- free-standing Hf0.5Zr0.5O2 slab (parent phase: monoclinic P21/c, orientation: (-111), cation layers: 6), Hf and Zr in alternate planes, bare, doped with 1 Ta for Hf and 1 N for O per 44 Å² cell, dopants in the second cation layer: LDA on r2SCAN+rVV10 geometries (remark: the same calculation in r2SCAN+rVV10 missed its lab check) segregation energy relative to the film midplane, with E_seg < 0 meaning segregation is favourable -0.206 eV per Ta